DFT results

Compound  Space group  Case  Functional  Remark  Result
SnSiO₄  Imm2, #44  -  PBE  doubtful  enthalpy of formation -2.0 eV/atom
KFeBiTaO₆  P4mm, #99  -  PBE  -  average volume per atom 16 A^3/atom
TaNbP₂  Pmc2₁, #26  -  rev-vdW-DF2  -  density of states N(E) averaged over approximately E_F ± 0.4 eV 0.234 states/eV per atom
RuCoNiSi₆  P3m1, #156  -  vdW-DF-C09  -  average volume per atom 14 A^3/atom
Ta₃Ga₂  P4/mbm, #127  -  PBE  -  average volume per atom 17 A^3/atom
HfMoN₂  P6̄m2, #187  -  LDA  -  enthalpy of formation -1.3 eV/atom
Ga5AlP6  P3m1  +1% uniaxial strain along [1-100], other dimensions held  LDA  -  CBM effective mass 0.16 m_0
Li2O  Pn-3m  -  r²SCAN  -  lowest zone-center optical phonon frequency (negative if imaginary) -94.13 1/cm
L12 AuCu₃  Pm3̄m, #221  biaxially strained by +0.8% in the (001) plane  EAM (force field)  -  elastic strain energy 0.770 meV atom⁻¹; direction-averaged in-plane stress σ_ip (positive for tension) 1.155 GPa
24R-silicon carbide  -  biaxially strained by -1.5% in the (0001) plane  PBEsol  -  elastic strain energy 9.025 meV atom⁻¹; direction-averaged in-plane stress σ_ip (positive for tension) -9.497 GPa
InAlSb2  R3m  -  MACE-MPA-0 (machine-learned potential)  without LO-TO splitting  ω_max(Γ) 289 1/cm
Ir2NiCu  P-6m2  -  PBE  -  average volume per atom 13 A^3/atom
V₃GeN  Cmcm, #63  at 10 GPa  PBEsol  -  density of states N(E) averaged over approximately E_F ± 0.2 eV 0.704 states/eV per atom
Pt₂MnO₄  Fd3̄m, #227  -  r²SCAN  -  computed gap between occupied and unoccupied bands at the sampled k-points (may overestimate the band gap, reported as 0 below 0.1 eV) 0.00 eV
ScSbS₃  Cm, #8  at 1 GPa  rev-vdW-DF2  -  computed energy gap 0.5 eV
HfTiSe4  Cmmm  +4.5% uniaxial strain along [100], other dimensions held  PBEsol  -  computed energy gap 0.0 eV